Compound; System; Theory; Remark; net GPC (Rh, 100 °C) [atoms/nm²]
thermal ALD of Rh on Rh(111) from RhCp(CO)2, then HCOOH; doses: 10 Pa for 2 s then 100 Pa for 10 s, with 5 s purges; a mean-field microkinetic model on rev-vdW-DF2 (worse than guessing on published processes); "this model missed its lab check; the model has no sink for the precursor's carbon, so any that stays limits growth; no growth of Rh, with solid C favoured; that may be false, as this functional puts deposition too far uphill; not yet steady"; 0.087